{"formula": "Al₂Te₂O₉", "sg": "R3̄c, rhombohedral", "case": "neutral oxygen monovacancy", "xc": "r2SCAN", "M_tot(with vacancy) − M_tot(pristine) [μ_B]": 0.00}
{"formula": "Hf₄Pt₄InSn₃", "sg": "P4̄3m, cubic", "case": "neutral tin monovacancy", "xc": "r2SCAN", "M_tot(with vacancy) − M_tot(pristine) [μ_B]": 0.00}
{"formula": "Sc₂Zr₃S₉", "sg": "R3̄m, rhombohedral", "case": "neutral sulfur monovacancy", "xc": "r2SCAN+rVV10", "M_tot(with vacancy) − M_tot(pristine) [μ_B]": 0.00}
{"formula": "Sn₂W₈Se₁₁S₁₂", "sg": "P3̄, trigonal", "case": "neutral tungsten monovacancy", "xc": "r2SCAN+rVV10", "M_tot(with vacancy) − M_tot(pristine) [μ_B]": 0.00}
{"formula": "Li₃₁Zr₁₆N₃₁", "sg": "P3m1, trigonal", "case": "neutral nitrogen monovacancy", "xc": "r2SCAN", "M_tot(with vacancy) − M_tot(pristine) [μ_B]": 1}
{"formula": "TiRe₅N₃", "sg": "P6₃mc, hexagonal", "case": "neutral nitrogen monovacancy", "xc": "r2SCAN", "M_tot(with vacancy) − M_tot(pristine) [μ_B]": 0.00}
{"formula": "Be₅CN₂", "sg": "I4̄m2, tetragonal", "case": "neutral nitrogen monovacancy", "xc": "r2SCAN", "M_tot(with vacancy) − M_tot(pristine) [μ_B]": 1}
{"formula": "NiAs-type platinum monobismuthide", "case": "neutral platinum monovacancy", "xc": "r2SCAN+rVV10", "M_tot(with vacancy) − M_tot(pristine) [μ_B]": 0.00}
{"formula": "Pa₂O₄F", "sg": "R3̄m, rhombohedral", "case": "neutral oxygen monovacancy", "xc": "r2SCAN", "M_tot(with vacancy) − M_tot(pristine) [μ_B]": 0.25}
{"formula": "SrTi4(PO4)6", "sg": "R-3", "case": "neutral O vacancy", "xc": "r2SCAN+U", "M_tot(with vacancy) − M_tot(pristine) [μ_B]": 0.00}
{"formula": "ErY2CuO6", "sg": "P-1", "case": "neutral O vacancy", "xc": "r2SCAN", "remark": "4f moments left out", "M_tot(with vacancy) − M_tot(pristine) [μ_B]": 2}
{"formula": "Ba₂ScWO₆", "sg": "Fm3̄m, cubic", "case": "neutral oxygen monovacancy", "xc": "r2SCAN", "M_tot(with vacancy) − M_tot(pristine) [μ_B]": 1.66}
{"formula": "YPt4Au4", "sg": "I4/mmm", "case": "neutral Pt vacancy", "xc": "r2SCAN", "M_tot(with vacancy) − M_tot(pristine) [μ_B]": 0.00}
{"formula": "NiV11O18", "sg": "P1", "case": "neutral O vacancy", "xc": "r2SCAN", "M_tot(with vacancy) − M_tot(pristine) [μ_B]": 2}
{"formula": "PbAl₂O₄ (lead aluminate)", "sg": "Ama2, orthorhombic", "case": "neutral oxygen monovacancy", "xc": "r2SCAN", "M_tot(with vacancy) − M_tot(pristine) [μ_B]": 0.00}
{"formula": "Hf₂GeN", "sg": "P6₃/mmc, hexagonal", "case": "neutral nitrogen monovacancy", "xc": "r2SCAN", "M_tot(with vacancy) − M_tot(pristine) [μ_B]": 0.00}
{"formula": "ScGeSe₃", "sg": "R3̄, rhombohedral", "case": "neutral selenium monovacancy", "xc": "r2SCAN+rVV10", "M_tot(with vacancy) − M_tot(pristine) [μ_B]": 0.00}
{"formula": "rutile titanium(IV) oxide", "sg": "P4₂/mnm, tetragonal", "case": "neutral oxygen monovacancy", "xc": "r2SCAN", "M_tot(with vacancy) − M_tot(pristine) [μ_B]": 1.28}
{"formula": "AgPaO₃", "sg": "R3̄c, rhombohedral", "case": "neutral oxygen monovacancy", "xc": "r2SCAN", "M_tot(with vacancy) − M_tot(pristine) [μ_B]": 0.00}
{"formula": "Hf₅SnN₈", "sg": "C2/m, monoclinic", "case": "neutral nitrogen monovacancy", "xc": "r2SCAN", "M_tot(with vacancy) − M_tot(pristine) [μ_B]": 0.00}
{"formula": "Sc3TiO6", "sg": "Ia-3", "case": "neutral Ti vacancy", "xc": "r2SCAN+U", "M_tot(with vacancy) − M_tot(pristine) [μ_B]": -4}
{"formula": "SrIr2BeB", "sg": "C2/c", "case": "neutral Sr vacancy", "xc": "r2SCAN", "M_tot(with vacancy) − M_tot(pristine) [μ_B]": 0.00}
{"formula": "Th₂HgTe", "sg": "Fm3̄m, cubic", "case": "neutral mercury monovacancy", "xc": "r2SCAN+rVV10", "M_tot(with vacancy) − M_tot(pristine) [μ_B]": 0.00}
{"formula": "FeGa7(BAs4O16)(AsO4)5", "sg": "C2", "case": "neutral O vacancy", "xc": "r2SCAN", "M_tot(with vacancy) − M_tot(pristine) [μ_B]": 0.00}